Simulation summary

Formula  Case  Theory  Remark  Result
α-PbO2-type (TiO2)_8 cell with La occupying 2 and W occupying 1 of the Ti positions  most stable configuration found, fully relaxed cell, C2 symmetry  HSE06 on r2SCAN+rVV10 geometries  not checked against measurements; the α-PbO2-type cell is partly reconstructed; the α-PbO2-type cell's phonons weren't tested  calculated bandgap energy 4.11 eV
antipolar o-HfO2 (Pbca) with uncompensated V_O on 1.56% of O sites  epitaxially matched to polar-phase (111) at 0% in-plane biaxial strain, oriented to minimize its own energy, Hf32O63 cell  HSE06 on r2SCAN+rVV10 geometries  not checked against measurements  calculated bandgap energy (counting any defect levels) 2.76 eV
wurtzite AlN with 4.17% Mg on the cation sublattice and 4.17% O on the anion sublattice  zero pressure, single Al46Mg2N46O2 SQS realization, uniform (no nucleation or domain walls) switching through the layered hexagonal structure  HSE06 on r2SCAN+rVV10 geometries  -  calculated bandgap energy (at the transition state) 4.56 eV
wurtzite Al0.75Sc0.25N containing 8.33 at.% lanthanum relative to total cations  (0001) film, biaxial strain ε = +2%, one Al32Sc12La4N48 quasirandom cell, lowest-lying unconstrained +P to −P path found, 48 f.u.  HSE06 on r2SCAN+rVV10 geometries  -  calculated bandgap energy (at the transition state) 3.53 eV